{"formula": "fluorinated wurtzite ZnO(10-10), with 11.9 F per nm²", "case": "ligand transfer F* + SiBr(CH3)3 → Br* + SiF(CH3)3, which hands Br to a top Zn atom (originally bonded to 4 F and 1 O), 1.34 nm² cell", "xc": "transition-state theory on rev-vdW-DF2//r²SCAN+rVV10", "remark": "r2SCAN+rVV10 missed its lab check on barriers; the barrier may be largely the molecule's release from another site; the surface is metastable, as it has a lower form", "log10 of the rate constant of crossing the barrier in s⁻¹ (from the adsorbed state, 150 °C)": 4.1, "log10 of the rate constant of crossing the barrier in s⁻¹ (from the adsorbed state, 250 °C)": 5.7, "log10 of the rate constant of crossing the barrier in s⁻¹ (from the adsorbed state, 350 °C)": 6.8}
{"formula": "V_O–H complex near the Ge(001)/HfO2 interface", "case": "0.4 Å into the amorphous HfO2 from interface 1, the upper (001) face of germanium against HfO2", "xc": "hybrid DFT (HSE06)", "remark": "one site in one model", "net spin moment (charge state +2) [μB]": 1, "length of the H atom's shortest bond, to Ge (charge state +2) [Å]": 1.565, "intrinsic atomic orbital (IAO) charge of the H atom (charge state +2) [e]": -0.12, "largest Hirshfeld spin of one atom, on Ge (charge state +2) [μB]": 0.37}